DFT results

According to r2SCAN, substitutional Cu on Si sites at the Σ11 (113)[1-10] symmetric tilt grain boundary of fluorite-type CoSi2 (most stable site, one solute atom per 0.94 nm²) has a shortest Cu-Si distance from the solute of 2.25 Å, a shortest Cu-Co distance from the solute of 2.34 Å, a Bader charge of the Cu solute of -0.19 e and a Voronoi volume of the Cu solute of 12.2 Å³.

At the r2SCAN level, Cu substituting for Si at the Σ7 (321)[-111] symmetric tilt grain boundary in diamond-cubic Si (most stable site, charge 0, one solute atom per 1.66 nm²) shows a shortest Cu-Si distance from the solute of 2.26 Å, a Bader charge of the Cu solute of -0.37 e, a Hirshfeld magnetic moment of the Cu solute of 0.13 μB and a Voronoi volume of the Cu solute of 18.2 Å³.

According to r2SCAN, Cu substituting for Co at the coincidence interface of Si-terminated CoSi2(111) with Ti(0001) (most stable site, one solute atom per 0.86 nm², matched at 7:12 surface cells, rotated by 10.9°, Ti strained by -2.2% and -2.2%) (remark: an idealized interface, with no sites tried inside the Ti; the partner has distorted; the host has moments that may be an artifact; the interface was relaxed in a higher electronic state) has a shortest Cu-Si distance from the solute of 2.29 Å, a shortest Cu-Ti distance from the solute of 2.65 Å, a Bader charge of the Cu solute of -0.78 e, a Hirshfeld magnetic moment of the Cu solute of 0.01 μB and a Voronoi volume of the Cu solute of 12.2 Å³.

According to r2SCAN, Cu at the Ru(0001)/Si-terminated 3C-SiC(111) coincidence interface (most stable site, one solute atom per 0.76 nm², matched at 4:3 surface cells, rotated by 30°, SiC strained by 1.4% and 1.4%) (remark: an idealized interface, with no sites tried inside the SiC) has a shortest Cu-Si distance from the solute of 2.40 Å, a shortest Cu-Ru distance from the solute of 2.63 Å, a shortest Cu-C distance from the solute of 3.29 Å, a Bader charge of the Cu solute of -0.05 e, a Hirshfeld magnetic moment of the Cu solute of 0.00 μB and a Voronoi volume of the Cu solute of 14.3 Å³.